According to HISS+SOC, a (100) film of CsHSe (about 10 Å thick (on the ordered crystal's own axes)) has a theoretical minimum direct band gap of 3.823 eV. According to HISS+SOC, the (110) cubic NaLi2Sb surface in #225 (7.2-Å-thick slab) has a theoretical minimum direct band gap of 1.021 eV. According to r2SCAN+D3(BJ)-ATM, the (010) surface of CdZnO2 in Pna21 (13.7 Å film) has a theoretical minimum direct band gap of 0.887 eV. According to HSEsol, the (010) face of monoclinic aluminum(III) oxide (Al2O3) in #15 (8.6-Å-thick slab) has a theoretical minimum direct band gap of 5.223 eV. When bulk Al2O3 (α, R-3c) is measured, the band gap is 8.7 eV (single crystal).